Calculated properties

compound, system, functional, remark, energy relative to AbbA BcA stacking [meV per unit cell], interlayer spacing between the facing atomic planes [Å], electrostatic potential step (vacuum above minus below) [mV]
bilayer of SnSSe (Se-Sn-S from the bottom) on GaSe midway between AbbA BcA and AbbA CaB stacking, "stacking order: bottom → top, anions: uppercase, in-plane lattices: strained to match", r2SCAN+rVV10, not checked against measurements, 15.51, 3.375, -336.1